- alpha-WSnO4: GGA-PBEsol lowest zone-centre optic mode frequency (negative when imaginary) 27.14 1/cm
- AcF2I (P-3m1), -0.8% uniaxial strain along [1-100]: rVV10 lowest zone-centre optic mode frequency (negative when imaginary) 34.51 1/cm
- TiGeO4 (I-4m2), -1.2% biaxial strain in the (110) plane: SG4 lowest zone-centre optic mode frequency (negative when imaginary) 181.0 1/cm, orientationally averaged electronic relative permittivity εr,∞ 5.295, long-wavelength refractive index n∞ averaged over polarisation directions 2.301
- Ti2NiAu (P4mm): HSEsol lowest zone-centre optic mode frequency (negative when imaginary) 134.4 1/cm
- InAlBSb3 (P3m1): r2SCAN meta-GGA lowest zone-centre optic mode frequency (negative when imaginary) 37.35 1/cm
- K2PbSe2O8 (R-3m), -1.6% biaxial strain in the (11-20) plane: GGA-PBEsol lowest zone-centre optic mode frequency (negative when imaginary) -30.62 1/cm, orientationally averaged electronic relative permittivity εr,∞ 3.347, long-wavelength refractive index n∞ averaged over polarisation directions 1.830
- ordered Mg0.5Cd0.25Hg0.25S0.5Se0.5 (Pmm2): r²SCAN+D3(BJ) lowest zone-centre optic mode frequency (negative when imaginary) 29.47 1/cm, orientationally averaged electronic relative permittivity εr,∞ 5.448, long-wavelength refractive index n∞ averaged over polarisation directions 2.334
- SnGe2 (Imm2): MACE-MPA-0 (machine-learned potential) lowest zone-centre optic mode frequency (negative when imaginary) 60.38 1/cm
- V4GaGeC2 (P-6m2): r2SCAN meta-GGA lowest zone-centre optic mode frequency (negative when imaginary) 106.0 1/cm
- Pb2TiS3Se3 (P3m1): DFT-LDA lowest zone-centre optic mode frequency (negative when imaginary) 14.96 1/cm
- ordered Mg0.5Zn0.5O (P-6m2), P = 4.5 GPa: GGA-PBEsol lowest zone-centre optic mode frequency (negative when imaginary) 199.4 1/cm, orientation-averaged phonon thermal conductivity at 300 K 33.21 W/(m K), κL (⊥ c, 300 K) 26.42 W/(m K), κL,c(300 K) 46.77 W/(m K), directionally averaged lattice thermal conductivity at 300 K without isotope scattering 34.84 W/(m K)
- CsLiGeF6 (P312): HSE06 hybrid DFT lowest zone-centre optic mode frequency (negative when imaginary) 47.58 1/cm